Relaxed structures from a DFT study of Ti(NMe2)4 adsorbed on fluorinated rutile SnO2(110), with 4.7 terminal F and 4.7 bridging F per nm²

They can include metastable forms and reference structures, such as a clean host or a free molecule. Learned potentials proposed many of the starting structures, and made any amorphous part.

A slab (C8F24H24N4O84Sn48Ti), relaxed in r2SCAN+rVV10 with the first 78 atoms held:
193
Lattice="11.7086 0 0 4.0184 10.9974 0 0 0 38" pbc="T T F"
F 2.622 1.834 5.001
F 5.241 3.667 5.001
F 7.865 5.499 5.001
F 10.487 7.33 5.001
F 13.108 9.16 5.001
F 4.019 10.996 5
F 7.162 0.92 5.77
F 9.783 2.751 5.77
F 12.404 4.586 5.769
F 3.317 6.419 5.77
F 5.939 8.251 5.77
F 8.559 10.085 5.769
Sn 11.705 0.003 6.897
Sn 2.618 1.837 6.897
Sn 5.239 3.67 6.898
Sn 7.86 5.502 6.898
Sn 10.481 7.336 6.897
Sn 13.102 9.168 6.897
O 9.626 0.186 7.003
O 4.697 1.655 7.011
O 12.247 2.019 7.004
O 7.318 3.487 7.01
O 3.159 3.853 7.006
O 9.939 5.321 7.011
O 5.781 5.686 7.006
O 12.559 7.154 7.012
O 8.402 7.519 7.005
O 3.473 8.987 7.01
O 11.023 9.352 7.005
O 6.094 10.82 7.011
Sn 5.851 0.004 7.1
Sn 8.472 1.837 7.101
Sn 11.093 3.67 7.098
Sn 13.714 5.503 7.1
Sn 4.627 7.336 7.1
Sn 7.248 9.169 7.099
O 7.161 0.921 8.353
O 9.782 2.755 8.352
O 12.402 4.587 8.352
O 3.316 6.42 8.352
O 5.937 8.254 8.352
O 8.558 10.087 8.352
O 11.704 0.006 8.982
O 2.617 1.838 8.983
O 5.239 3.671 8.984
O 7.86 5.503 8.984
O 10.481 7.336 8.983
O 13.102 9.17 8.983
Sn 1.308 0.92 10.277
Sn 3.929 2.753 10.277
Sn 6.55 4.586 10.278
Sn 9.171 6.419 10.278
Sn 11.792 8.252 10.277
Sn 14.413 10.085 10.277
O 9.217 0.771 10.363
Sn 7.162 0.921 10.416
O 5.106 1.071 10.364
O 11.839 2.604 10.364
Sn 9.783 2.753 10.415
O 7.727 2.903 10.363
O 2.751 4.437 10.364
Sn 12.404 4.586 10.414
O 10.348 4.736 10.364
O 5.373 6.27 10.362
Sn 3.317 6.42 10.415
O 12.969 6.569 10.362
O 7.994 8.103 10.363
Sn 5.938 8.252 10.415
O 3.882 8.402 10.363
O 10.614 9.936 10.362
Sn 8.559 10.085 10.415
O 6.503 10.235 10.362
O 11.706 0.004 11.594
O 2.618 1.837 11.595
O 5.239 3.671 11.595
O 7.86 5.504 11.595
O 10.482 7.336 11.595
O 13.102 9.169 11.594
O 7.163 0.919 12.463
O 9.787 2.756 12.466
O 12.407 4.587 12.468
O 3.318 6.419 12.468
O 5.937 8.25 12.468
O 8.555 10.082 12.466
Sn 11.706 0.005 13.625
Sn 2.619 1.837 13.627
Sn 5.24 3.67 13.627
Sn 7.861 5.502 13.627
Sn 10.481 7.335 13.625
Sn 13.103 9.168 13.623
O 9.649 0.155 13.716
O 4.676 1.687 13.713
O 12.273 1.987 13.721
O 7.295 3.519 13.713
O 3.185 3.818 13.727
O 9.916 5.353 13.72
O 5.805 5.65 13.727
O 12.536 7.188 13.719
O 8.425 7.484 13.721
O 3.45 9.021 13.718
O 11.046 9.319 13.716
O 6.072 10.852 13.72
Sn 5.85 0.003 13.764
Sn 8.474 1.838 13.763
Sn 11.097 3.672 13.779
Sn 13.715 5.504 13.78
Sn 4.627 7.336 13.781
Sn 7.246 9.166 13.779
O 7.156 0.929 15.087
O 9.775 2.749 15.095
O 12.402 4.588 15.099
O 3.317 6.42 15.098
O 5.937 8.255 15.099
O 8.566 10.092 15.096
O 11.7 0.015 15.713
O 2.634 1.823 15.717
O 5.255 3.649 15.721
O 7.869 5.483 15.718
O 10.474 7.345 15.714
O 13.097 9.178 15.707
Sn 11.794 8.248 16.941
Sn 14.417 10.082 16.94
Sn 1.311 0.918 16.952
Sn 3.926 2.757 16.952
Sn 6.548 4.59 16.953
Sn 9.173 6.417 16.953
O 9.219 0.729 17.14
Sn 7.161 0.923 17.142
O 11.867 2.57 17.09
O 2.777 4.407 17.11
O 10.319 4.76 17.12
O 5.393 6.236 17.111
O 12.943 6.599 17.098
O 8.016 8.065 17.089
O 3.863 8.438 17.098
O 10.656 9.921 17.138
O 6.491 10.271 17.121
O 5.096 1.103 17.168
Sn 9.794 2.746 17.157
O 7.7 2.924 17.169
Sn 12.406 4.586 17.175
Sn 3.314 6.424 17.173
Sn 5.938 8.251 17.175
Sn 8.563 10.072 17.157
F 11.7 0.008 18.309
F 2.614 1.844 18.316
F 5.235 3.674 18.324
F 7.856 5.511 18.316
F 10.482 7.344 18.31
F 13.111 9.157 18.29
F 9.835 2.671 19.084
F 12.386 4.582 19.094
F 3.285 6.464 19.092
F 5.948 8.269 19.094
F 8.624 10.005 19.083
F 7.13 0.963 19.173
H 5.021 2.103 20.194
H 6.708 3.324 20.21
H 8.305 4.099 20.234
H 3.755 0.866 20.288
H 14.408 9.441 20.317
H 12.513 8.051 20.353
H 10.282 0.145 20.783
C 7.565 3.562 20.837
C 4.53 1.391 20.854
H 10.94 8.667 20.874
N 12.521 10.045 21.023
C 13.968 10.133 21.043
C 12.012 8.689 21.089
Ti 7.412 0.57 21.221
N 5.473 0.454 21.403
N 8.145 2.376 21.401
H 10.107 3.098 21.386
H 8.166 9.834 21.427
H 7.228 4.248 21.631
H 4.03 1.955 21.657
H 14.387 9.869 22.026
C 9.39 2.633 22.073
H 12.181 8.23 22.075
C 8.852 10.365 22.097
H 9.817 1.712 22.473
H 9.59 9.663 22.49
H 9.236 3.323 22.918
H 8.267 10.744 22.951
N 7.467 0.515 23.238
H 6.231 2.199 23.372
H 12.72 9.848 23.508
C 6.757 1.497 24.015
C 12.178 10.588 24.089
H 8.87 0.117 24.747
H 6.028 1.014 24.684
H 7.449 2.06 24.66
H 11.476 10.068 24.761

A slab (C8F24H24N4O84Sn48Ti), relaxed in r2SCAN+rVV10 with the first 78 atoms held:
193
Lattice="11.7086 0 0 4.0184 10.9974 0 0 0 38" pbc="T T F"
F 2.622 1.834 5.001
F 5.241 3.667 5.001
F 7.865 5.499 5.001
F 10.487 7.33 5.001
F 13.108 9.16 5.001
F 4.019 10.996 5
F 7.162 0.92 5.77
F 9.783 2.751 5.77
F 12.404 4.586 5.769
F 3.317 6.419 5.77
F 5.939 8.251 5.77
F 8.559 10.085 5.769
Sn 11.705 0.003 6.897
Sn 2.618 1.837 6.897
Sn 5.239 3.67 6.898
Sn 7.86 5.502 6.898
Sn 10.481 7.336 6.897
Sn 13.102 9.168 6.897
O 9.626 0.186 7.003
O 4.697 1.655 7.011
O 12.247 2.019 7.004
O 7.318 3.487 7.01
O 3.159 3.853 7.006
O 9.939 5.321 7.011
O 5.781 5.686 7.006
O 12.559 7.154 7.012
O 8.402 7.519 7.005
O 3.473 8.987 7.01
O 11.023 9.352 7.005
O 6.094 10.82 7.011
Sn 5.851 0.004 7.1
Sn 8.472 1.837 7.101
Sn 11.093 3.67 7.098
Sn 13.714 5.503 7.1
Sn 4.627 7.336 7.1
Sn 7.248 9.169 7.099
O 7.161 0.921 8.353
O 9.782 2.755 8.352
O 12.402 4.587 8.352
O 3.316 6.42 8.352
O 5.937 8.254 8.352
O 8.558 10.087 8.352
O 11.704 0.006 8.982
O 2.617 1.838 8.983
O 5.239 3.671 8.984
O 7.86 5.503 8.984
O 10.481 7.336 8.983
O 13.102 9.17 8.983
Sn 1.308 0.92 10.277
Sn 3.929 2.753 10.277
Sn 6.55 4.586 10.278
Sn 9.171 6.419 10.278
Sn 11.792 8.252 10.277
Sn 14.413 10.085 10.277
O 9.217 0.771 10.363
Sn 7.162 0.921 10.416
O 5.106 1.071 10.364
O 11.839 2.604 10.364
Sn 9.783 2.753 10.415
O 7.727 2.903 10.363
O 2.751 4.437 10.364
Sn 12.404 4.586 10.414
O 10.348 4.736 10.364
O 5.373 6.27 10.362
Sn 3.317 6.42 10.415
O 12.969 6.569 10.362
O 7.994 8.103 10.363
Sn 5.938 8.252 10.415
O 3.882 8.402 10.363
O 10.614 9.936 10.362
Sn 8.559 10.085 10.415
O 6.503 10.235 10.362
O 11.706 0.004 11.594
O 2.618 1.837 11.595
O 5.239 3.671 11.595
O 7.86 5.504 11.595
O 10.482 7.336 11.595
O 13.102 9.169 11.594
O 7.161 0.923 12.456
O 9.794 2.764 12.465
O 12.41 4.587 12.474
O 3.321 6.414 12.475
O 5.938 8.245 12.475
O 8.546 10.076 12.466
Sn 11.703 0.002 13.631
Sn 2.615 1.834 13.627
Sn 5.237 3.668 13.618
Sn 7.864 5.505 13.621
Sn 10.487 7.339 13.629
Sn 13.104 9.168 13.632
O 9.646 0.155 13.727
O 4.672 1.684 13.718
Sn 8.479 1.844 13.743
O 12.269 1.984 13.739
O 7.296 3.521 13.723
O 3.183 3.815 13.745
O 9.921 5.357 13.738
O 12.54 7.19 13.733
O 8.43 7.487 13.74
O 3.448 9.02 13.737
O 11.048 9.323 13.724
O 6.067 10.849 13.737
Sn 9.86 10.996 13.743
Sn 11.102 3.675 13.787
Sn 13.717 5.504 13.791
O 5.806 5.648 13.75
Sn 4.625 7.334 13.79
Sn 7.242 9.163 13.789
O 7.155 0.927 15.061
O 9.775 2.74 15.103
O 12.401 4.593 15.123
O 3.313 6.425 15.122
O 5.931 8.261 15.123
O 8.571 10.096 15.109
O 11.684 0.004 15.742
O 2.624 1.805 15.728
O 5.248 3.63 15.717
O 7.883 5.49 15.715
O 10.498 7.365 15.734
O 13.096 9.181 15.746
Sn 3.914 2.755 16.946
Sn 6.545 4.591 16.912
Sn 9.188 6.424 16.942
Sn 1.3 0.909 16.967
Sn 11.805 8.253 16.995
Sn 14.413 10.074 16.988
Sn 7.147 0.945 17.076
O 11.856 2.565 17.135
O 2.775 4.402 17.127
O 5.4 6.228 17.121
O 8.023 8.066 17.112
O 9.195 0.729 17.224
O 5.09 1.103 17.205
Sn 9.794 2.748 17.161
O 7.699 2.933 17.155
Sn 12.407 4.585 17.2
O 10.322 4.761 17.159
Sn 3.321 6.414 17.201
O 12.956 6.6 17.177
Sn 5.943 8.243 17.199
O 3.866 8.427 17.184
O 10.669 9.947 17.213
Sn 8.567 10.066 17.169
O 6.489 10.263 17.191
F 2.599 1.858 18.338
F 5.251 3.654 18.344
F 7.855 5.509 18.316
F 10.47 7.343 18.346
F 11.69 0.015 18.361
F 13.109 9.17 18.382
F 9.739 2.704 19.114
F 12.402 4.543 19.131
F 3.403 6.324 19.136
F 6.015 8.157 19.135
F 8.645 10.01 19.116
F 7.009 1.308 19.267
H 8.411 4.375 20.002
H 6.416 5.5 19.973
H 3.633 0.594 20.081
H 9.332 0.704 20.11
H 4.403 2.172 20.202
H 4.964 4.854 20.712
C 4.052 1.307 20.789
C 6.013 5.071 20.886
C 8.242 4.154 21.048
C 9.316 0.288 21.115
Ti 6.676 1.63 21.091
H 13.385 10.193 21.055
N 6.803 3.857 21.197
H 8.854 3.287 21.288
H 8.453 9.745 21.36
N 5.151 0.693 21.518
H 3.266 1.671 21.464
H 10.209 0.652 21.638
H 8.534 5.017 21.653
H 6.134 5.816 21.678
N 8.113 0.703 21.826
C 8.832 10.425 22.129
H 4.431 3.351 22.155
N 6.511 3.255 22.532
H 9.711 9.981 22.593
H 8.054 10.561 22.893
C 5.13 3.51 22.968
C 8.077 0.274 23.207
H 5.014 4.529 23.345
H 12.156 10.178 23.276
H 8.449 3.317 23.384
C 7.434 3.625 23.613
H 7.15 0.589 23.695
H 8.923 0.69 23.771
H 4.909 2.795 23.759
H 7.401 4.701 23.808
H 7.102 3.096 24.505

A slab (C8F24H24N4O84Sn48Ti), relaxed in r2SCAN+rVV10 with the first 78 atoms held:
193
Lattice="11.7086 0 0 4.0184 10.9974 0 0 0 38" pbc="T T F"
F 2.622 1.834 5.001
F 5.241 3.667 5.001
F 7.865 5.499 5.001
F 10.487 7.33 5.001
F 13.108 9.16 5.001
F 4.019 10.996 5
F 7.162 0.92 5.77
F 9.783 2.751 5.77
F 12.404 4.586 5.769
F 3.317 6.419 5.77
F 5.939 8.251 5.77
F 8.559 10.085 5.769
Sn 11.705 0.003 6.897
Sn 2.618 1.837 6.897
Sn 5.239 3.67 6.898
Sn 7.86 5.502 6.898
Sn 10.481 7.336 6.897
Sn 13.102 9.168 6.897
O 9.626 0.186 7.003
O 4.697 1.655 7.011
O 12.247 2.019 7.004
O 7.318 3.487 7.01
O 3.159 3.853 7.006
O 9.939 5.321 7.011
O 5.781 5.686 7.006
O 12.559 7.154 7.012
O 8.402 7.519 7.005
O 3.473 8.987 7.01
O 11.023 9.352 7.005
O 6.094 10.82 7.011
Sn 5.851 0.004 7.1
Sn 8.472 1.837 7.101
Sn 11.093 3.67 7.098
Sn 13.714 5.503 7.1
Sn 4.627 7.336 7.1
Sn 7.248 9.169 7.099
O 7.161 0.921 8.353
O 9.782 2.755 8.352
O 12.402 4.587 8.352
O 3.316 6.42 8.352
O 5.937 8.254 8.352
O 8.558 10.087 8.352
O 11.704 0.006 8.982
O 2.617 1.838 8.983
O 5.239 3.671 8.984
O 7.86 5.503 8.984
O 10.481 7.336 8.983
O 13.102 9.17 8.983
Sn 1.308 0.92 10.277
Sn 3.929 2.753 10.277
Sn 6.55 4.586 10.278
Sn 9.171 6.419 10.278
Sn 11.792 8.252 10.277
Sn 14.413 10.085 10.277
O 9.217 0.771 10.363
Sn 7.162 0.921 10.416
O 5.106 1.071 10.364
O 11.839 2.604 10.364
Sn 9.783 2.753 10.415
O 7.727 2.903 10.363
O 2.751 4.437 10.364
Sn 12.404 4.586 10.414
O 10.348 4.736 10.364
O 5.373 6.27 10.362
Sn 3.317 6.42 10.415
O 12.969 6.569 10.362
O 7.994 8.103 10.363
Sn 5.938 8.252 10.415
O 3.882 8.402 10.363
O 10.614 9.936 10.362
Sn 8.559 10.085 10.415
O 6.503 10.235 10.362
O 11.706 0.004 11.594
O 2.618 1.837 11.595
O 5.239 3.671 11.595
O 7.86 5.504 11.595
O 10.482 7.336 11.595
O 13.102 9.169 11.594
O 7.172 0.926 12.452
O 9.798 2.764 12.469
O 12.405 4.589 12.477
O 3.316 6.421 12.477
O 5.926 8.244 12.473
O 8.545 10.074 12.455
Sn 11.707 0.005 13.633
Sn 2.617 1.837 13.631
Sn 5.239 3.671 13.631
Sn 7.858 5.501 13.632
Sn 10.48 7.333 13.624
Sn 13.106 9.169 13.624
Sn 5.848 0.001 13.715
O 9.652 0.156 13.726
O 4.676 1.684 13.722
Sn 8.488 1.847 13.749
O 12.271 1.985 13.741
O 7.296 3.518 13.726
O 3.186 3.816 13.747
O 9.913 5.352 13.741
O 5.804 5.65 13.74
O 12.536 7.19 13.747
O 8.422 7.484 13.73
O 3.451 9.022 13.743
O 11.046 9.32 13.719
O 6.072 10.85 13.731
Sn 11.1 3.674 13.796
Sn 13.716 5.503 13.791
Sn 4.624 7.333 13.799
Sn 7.234 9.157 13.765
O 7.158 0.915 15.047
O 9.772 2.742 15.122
O 12.406 4.582 15.122
O 3.319 6.417 15.124
O 5.947 8.258 15.13
O 8.567 10.092 15.064
O 11.708 0.01 15.744
O 2.629 1.814 15.739
O 5.256 3.65 15.739
O 7.851 5.494 15.739
O 10.459 7.352 15.721
O 13.095 9.197 15.726
Sn 11.802 8.234 16.934
Sn 1.306 0.926 16.988
Sn 3.919 2.765 16.965
Sn 6.541 4.59 16.988
Sn 9.168 6.412 16.961
Sn 14.42 10.078 16.971
Sn 7.161 0.917 17.056
O 2.77 4.407 17.149
O 10.318 4.763 17.135
O 12.948 6.598 17.116
Sn 8.563 10.084 17.087
O 9.208 0.727 17.202
O 5.098 1.093 17.18
O 11.854 2.571 17.168
Sn 9.781 2.759 17.196
O 7.677 2.902 17.2
Sn 12.402 4.589 17.2
O 5.396 6.242 17.164
Sn 3.315 6.421 17.203
O 8.04 8.095 17.184
Sn 5.94 8.252 17.213
O 3.868 8.438 17.153
O 10.641 9.909 17.156
O 6.517 10.28 17.201
F 10.485 7.344 18.325
F 13.072 9.163 18.342
F 11.694 0.005 18.359
F 2.635 1.837 18.358
F 5.235 3.647 18.363
F 7.868 5.503 18.35
F 9.698 2.73 19.135
F 12.36 4.633 19.126
F 3.285 6.453 19.126
F 6.021 8.295 19.144
F 7.036 0.716 19.186
F 8.82 10.186 19.162
H 9.137 0.474 19.77
H 5.261 2.014 20.308
H 11.55 7.014 20.502
H 9.211 7.198 20.484
Ti 10.232 10.548 20.515
H 3.578 1.659 20.707
H 13.644 10.05 20.743
C 9.358 0.104 20.764
H 7.752 2.196 20.838
H 12.572 8.427 20.78
H 8.377 8.665 20.975
N 10.505 8.776 20.981
H 10.203 0.691 21.128
C 4.595 1.688 21.112
C 11.67 7.919 21.106
C 9.254 8.046 21.174
N 8.168 0.293 21.629
N 4.983 0.382 21.634
C 7.966 1.755 21.809
H 4.638 2.449 21.9
H 8.877 2.229 22.18
H 11.804 7.623 22.154
H 9.191 7.663 22.201
H 7.074 10.78 22.207
H 7.139 1.934 22.493
C 8.081 10.889 22.631
N 12.47 10.596 22.891
H 8.396 9.922 23.019
H 10.402 0.385 23.077
H 10.56 9.813 23.189
H 4 0.597 23.47
C 9.513 0.218 23.679
C 11.286 10.429 23.711
H 6.792 0.378 24.014
H 9.217 1.164 24.155
H 13.793 10.508 24.465
H 11.596 9.906 24.616

A slab (C8F24H24N4O84Sn48Ti), relaxed in r2SCAN+rVV10 with the first 78 atoms held:
193
Lattice="11.7086 0 0 4.0184 10.9974 0 0 0 38" pbc="T T F"
F 2.622 1.834 5.001
F 5.241 3.667 5.001
F 7.865 5.499 5.001
F 10.487 7.33 5.001
F 13.108 9.16 5.001
F 4.019 10.996 5
F 7.162 0.92 5.77
F 9.783 2.751 5.77
F 12.404 4.586 5.769
F 3.317 6.419 5.77
F 5.939 8.251 5.77
F 8.559 10.085 5.769
Sn 11.705 0.003 6.897
Sn 2.618 1.837 6.897
Sn 5.239 3.67 6.898
Sn 7.86 5.502 6.898
Sn 10.481 7.336 6.897
Sn 13.102 9.168 6.897
O 9.626 0.186 7.003
O 4.697 1.655 7.011
O 12.247 2.019 7.004
O 7.318 3.487 7.01
O 3.159 3.853 7.006
O 9.939 5.321 7.011
O 5.781 5.686 7.006
O 12.559 7.154 7.012
O 8.402 7.519 7.005
O 3.473 8.987 7.01
O 11.023 9.352 7.005
O 6.094 10.82 7.011
Sn 5.851 0.004 7.1
Sn 8.472 1.837 7.101
Sn 11.093 3.67 7.098
Sn 13.714 5.503 7.1
Sn 4.627 7.336 7.1
Sn 7.248 9.169 7.099
O 7.161 0.921 8.353
O 9.782 2.755 8.352
O 12.402 4.587 8.352
O 3.316 6.42 8.352
O 5.937 8.254 8.352
O 8.558 10.087 8.352
O 11.704 0.006 8.982
O 2.617 1.838 8.983
O 5.239 3.671 8.984
O 7.86 5.503 8.984
O 10.481 7.336 8.983
O 13.102 9.17 8.983
Sn 1.308 0.92 10.277
Sn 3.929 2.753 10.277
Sn 6.55 4.586 10.278
Sn 9.171 6.419 10.278
Sn 11.792 8.252 10.277
Sn 14.413 10.085 10.277
O 9.217 0.771 10.363
Sn 7.162 0.921 10.416
O 5.106 1.071 10.364
O 11.839 2.604 10.364
Sn 9.783 2.753 10.415
O 7.727 2.903 10.363
O 2.751 4.437 10.364
Sn 12.404 4.586 10.414
O 10.348 4.736 10.364
O 5.373 6.27 10.362
Sn 3.317 6.42 10.415
O 12.969 6.569 10.362
O 7.994 8.103 10.363
Sn 5.938 8.252 10.415
O 3.882 8.402 10.363
O 10.614 9.936 10.362
Sn 8.559 10.085 10.415
O 6.503 10.235 10.362
O 11.706 0.004 11.594
O 2.618 1.837 11.595
O 5.239 3.671 11.595
O 7.86 5.504 11.595
O 10.482 7.336 11.595
O 13.102 9.169 11.594
O 7.163 0.919 12.463
O 9.787 2.756 12.466
O 12.407 4.587 12.468
O 3.318 6.419 12.468
O 5.938 8.25 12.468
O 8.556 10.082 12.466
Sn 11.707 0.005 13.624
Sn 2.62 1.837 13.627
Sn 5.24 3.67 13.627
Sn 7.861 5.502 13.628
Sn 10.481 7.335 13.625
Sn 13.103 9.168 13.623
O 9.649 0.155 13.716
O 4.676 1.687 13.713
O 12.273 1.987 13.721
O 7.296 3.519 13.713
O 3.186 3.818 13.727
O 9.916 5.353 13.72
O 5.806 5.65 13.727
O 12.536 7.187 13.719
O 8.425 7.484 13.721
O 3.45 9.021 13.718
O 11.046 9.319 13.716
O 6.072 10.852 13.72
Sn 5.85 0.003 13.763
Sn 8.474 1.838 13.763
Sn 11.097 3.671 13.778
Sn 13.715 5.504 13.78
Sn 4.627 7.336 13.781
Sn 7.246 9.166 13.779
O 7.156 0.929 15.087
O 9.775 2.749 15.095
O 12.402 4.588 15.099
O 3.317 6.419 15.098
O 5.938 8.255 15.1
O 8.566 10.092 15.095
O 11.702 0.015 15.713
O 2.635 1.822 15.718
O 5.255 3.648 15.722
O 7.869 5.482 15.718
O 10.473 7.343 15.713
O 13.097 9.178 15.706
Sn 11.794 8.247 16.939
Sn 14.418 10.082 16.939
Sn 1.311 0.918 16.953
Sn 3.927 2.756 16.954
Sn 6.549 4.589 16.954
Sn 9.173 6.415 16.953
O 9.219 0.728 17.138
Sn 7.162 0.922 17.143
O 11.868 2.57 17.089
O 2.778 4.406 17.111
O 10.32 4.76 17.12
O 5.393 6.235 17.112
O 12.943 6.599 17.097
O 8.016 8.064 17.09
O 3.864 8.437 17.097
O 10.656 9.92 17.137
O 6.491 10.27 17.121
O 5.097 1.102 17.169
Sn 9.795 2.745 17.156
O 7.701 2.923 17.17
Sn 12.406 4.586 17.175
Sn 3.314 6.423 17.173
Sn 5.938 8.25 17.176
Sn 8.563 10.071 17.157
F 11.699 0.007 18.309
F 2.615 1.843 18.317
F 5.237 3.673 18.326
F 7.857 5.508 18.318
F 10.482 7.343 18.309
F 13.112 9.157 18.287
F 9.841 2.667 19.082
F 12.386 4.582 19.094
F 3.284 6.466 19.092
F 5.948 8.268 19.095
F 8.622 10.005 19.083
F 7.136 0.955 19.173
H 5.048 2.12 20.216
H 6.755 3.314 20.211
H 3.775 0.887 20.281
H 8.351 4.084 20.267
H 12.472 8.026 20.318
H 14.398 9.37 20.321
H 10.309 0.068 20.816
H 10.904 8.676 20.812
C 4.548 1.401 20.862
C 7.604 3.54 20.853
C 11.971 8.669 21.05
N 12.517 10.012 21.011
C 13.965 10.061 21.053
Ti 7.424 0.548 21.218
N 5.481 0.453 21.406
N 8.174 2.342 21.405
H 10.143 3.046 21.4
H 8.159 9.844 21.411
H 4.043 1.956 21.668
H 7.258 4.212 21.655
H 12.107 8.195 22.034
H 14.362 9.769 22.037
C 9.421 2.582 22.082
C 8.849 10.362 22.088
H 9.838 1.653 22.475
H 9.579 9.65 22.475
H 9.271 3.266 22.933
H 8.265 10.738 22.943
N 7.477 0.473 23.235
H 6.282 2.185 23.386
H 12.682 9.769 23.489
C 6.788 1.462 24.022
C 12.159 10.516 24.077
H 8.863 0.016 24.744
H 6.045 0.989 24.681
H 7.491 1.999 24.677
H 11.439 10.007 24.739

A slab (C8F24H24N4O84Sn48Ti), relaxed in r2SCAN+rVV10 with the first 78 atoms held:
193
Lattice="11.7086 0 0 4.0184 10.9974 0 0 0 38" pbc="T T F"
F 2.622 1.834 5.001
F 5.241 3.667 5.001
F 7.865 5.499 5.001
F 10.487 7.33 5.001
F 13.108 9.16 5.001
F 4.019 10.996 5
F 7.162 0.92 5.77
F 9.783 2.751 5.77
F 12.404 4.586 5.769
F 3.317 6.419 5.77
F 5.939 8.251 5.77
F 8.559 10.085 5.769
Sn 11.705 0.003 6.897
Sn 2.618 1.837 6.897
Sn 5.239 3.67 6.898
Sn 7.86 5.502 6.898
Sn 10.481 7.336 6.897
Sn 13.102 9.168 6.897
O 9.626 0.186 7.003
O 4.697 1.655 7.011
O 12.247 2.019 7.004
O 7.318 3.487 7.01
O 3.159 3.853 7.006
O 9.939 5.321 7.011
O 5.781 5.686 7.006
O 12.559 7.154 7.012
O 8.402 7.519 7.005
O 3.473 8.987 7.01
O 11.023 9.352 7.005
O 6.094 10.82 7.011
Sn 5.851 0.004 7.1
Sn 8.472 1.837 7.101
Sn 11.093 3.67 7.098
Sn 13.714 5.503 7.1
Sn 4.627 7.336 7.1
Sn 7.248 9.169 7.099
O 7.161 0.921 8.353
O 9.782 2.755 8.352
O 12.402 4.587 8.352
O 3.316 6.42 8.352
O 5.937 8.254 8.352
O 8.558 10.087 8.352
O 11.704 0.006 8.982
O 2.617 1.838 8.983
O 5.239 3.671 8.984
O 7.86 5.503 8.984
O 10.481 7.336 8.983
O 13.102 9.17 8.983
Sn 1.308 0.92 10.277
Sn 3.929 2.753 10.277
Sn 6.55 4.586 10.278
Sn 9.171 6.419 10.278
Sn 11.792 8.252 10.277
Sn 14.413 10.085 10.277
O 9.217 0.771 10.363
Sn 7.162 0.921 10.416
O 5.106 1.071 10.364
O 11.839 2.604 10.364
Sn 9.783 2.753 10.415
O 7.727 2.903 10.363
O 2.751 4.437 10.364
Sn 12.404 4.586 10.414
O 10.348 4.736 10.364
O 5.373 6.27 10.362
Sn 3.317 6.42 10.415
O 12.969 6.569 10.362
O 7.994 8.103 10.363
Sn 5.938 8.252 10.415
O 3.882 8.402 10.363
O 10.614 9.936 10.362
Sn 8.559 10.085 10.415
O 6.503 10.235 10.362
O 11.706 0.004 11.594
O 2.618 1.837 11.595
O 5.239 3.671 11.595
O 7.86 5.504 11.595
O 10.482 7.336 11.595
O 13.102 9.169 11.594
O 7.162 0.918 12.464
O 9.784 2.753 12.464
O 12.404 4.587 12.464
O 3.316 6.42 12.463
O 5.939 8.253 12.463
O 8.56 10.084 12.464
Sn 11.708 0.005 13.626
Sn 2.619 1.837 13.629
Sn 5.239 3.67 13.629
Sn 7.86 5.502 13.628
Sn 10.481 7.335 13.626
Sn 13.104 9.169 13.624
O 9.652 0.153 13.712
O 4.675 1.688 13.711
O 12.272 1.987 13.712
O 7.295 3.52 13.71
O 3.184 3.819 13.712
O 9.915 5.353 13.71
O 5.804 5.652 13.711
O 12.537 7.187 13.712
O 8.425 7.484 13.711
O 3.451 9.021 13.71
O 11.047 9.317 13.714
O 6.073 10.853 13.711
Sn 5.851 0.003 13.775
Sn 8.473 1.837 13.771
Sn 11.094 3.671 13.774
Sn 13.714 5.503 13.773
Sn 4.627 7.336 13.77
Sn 7.25 9.169 13.774
O 7.164 0.92 15.086
O 9.783 2.752 15.087
O 12.405 4.588 15.09
O 3.316 6.422 15.085
O 5.936 8.254 15.084
O 8.558 10.086 15.091
O 0.004 0.007 15.712
O 2.621 1.836 15.714
O 5.24 3.667 15.713
O 7.857 5.498 15.71
O 10.479 7.332 15.706
O 13.107 9.169 15.706
Sn 9.168 6.416 16.947
Sn 11.791 8.252 16.933
Sn 14.419 10.087 16.941
Sn 1.312 0.923 16.955
Sn 3.93 2.753 16.956
Sn 6.549 4.584 16.954
O 9.242 0.738 17.099
O 5.084 1.1 17.1
O 11.864 2.572 17.1
O 7.704 2.933 17.099
O 2.775 4.407 17.098
O 10.327 4.768 17.09
O 5.394 6.236 17.093
O 12.947 6.605 17.101
O 8.016 8.069 17.085
O 3.864 8.435 17.096
O 10.642 9.902 17.097
O 6.48 10.265 17.111
Sn 7.162 0.922 17.155
Sn 9.784 2.755 17.157
Sn 12.405 4.586 17.164
Sn 3.319 6.419 17.154
Sn 5.941 8.248 17.151
Sn 8.56 10.083 17.167
F 11.702 0.005 18.312
F 2.619 1.837 18.311
F 5.239 3.671 18.309
F 7.859 5.503 18.305
F 10.475 7.337 18.299
F 13.112 9.176 18.298
F 7.158 0.891 19.078
F 9.786 2.761 19.075
F 12.402 4.617 19.084
F 3.302 6.44 19.078
F 5.947 8.227 19.075
F 8.588 10.057 19.087
H 12.636 7.156 19.763
H 11.2 9.479 19.858
H 9.88 0.135 20.507
H 5.292 9.851 20.532
H 8.597 1.285 20.848
H 4.577 7.45 20.803
C 12.472 7.184 20.852
C 11.168 9.202 20.927
H 11.549 6.622 21.038
H 10.287 8.563 21.052
C 9.528 0.872 21.243
H 10.273 1.673 21.286
H 13.317 6.656 21.29
N 12.376 8.534 21.322
H 0.428 0.096 21.489
C 4.847 10.081 21.505
H 11.037 10.141 21.465
C 4.287 7.751 21.812
N 3.81 9.122 21.83
H 3.509 7.062 22.156
H 5.654 10.036 22.249
N 9.331 0.248 22.544
H 5.159 7.638 22.473
Ti 13.752 9.416 22.45
H 7.836 1.551 23.239
C 8.811 1.147 23.541
H 9.486 2.001 23.682
H 11.607 9.423 24.112
N 13.546 8.608 24.176
H 8.702 0.638 24.499
H 3.681 7.691 24.528
C 12.232 8.795 24.755
H 11.712 7.835 24.878
C 14.404 7.781 24.983
H 13.986 6.772 25.11
H 12.291 9.275 25.741
H 14.528 8.208 25.988
